Task: estimate the r2SCAN+U result for the (101) surface of MgV2O4 (I41/a) (ending in half a plane of V over Mg).
Answer: occupied surface-state energy relative to the VBM 0.24 eV, lowest empty surface level below the bottom of the conduction band 0.40 eV and tensile surface stress τ averaged over in-plane directions -0.8 N/m

Q: What does DFT-HSE06 give for the (100) surface of spurrite (Ca5Si2O11C) (top layer 2 O, then Ca, from the bulk band edges)?
A: The electron affinity χ is 1.8 eV.

Task: estimate the DFT-r2SCAN result for the Ti3MgN4(201) surface (Cmmm) (top layer Ti3MgN4, then Ti3MgN4).
Answer: outward relaxation of surface N atoms relative to the slab center 0.02 angstrom, outward relaxation of surface Mg atoms relative to the slab center 0.07 angstrom and outward relaxation of surface Ti atoms relative to the slab center -0.13 angstrom

Task: estimate the r2SCAN+rVV10 with HSE06 band edges result for the point defect Cl_S in DyKS2 (R-3m) (in the growth that favours it most).
Answer: ΔE_f(q = +1) with the Fermi energy at the VBM -1.99 eV and ΔE_f(q = 0) with the Fermi energy at the VBM 1.17 eV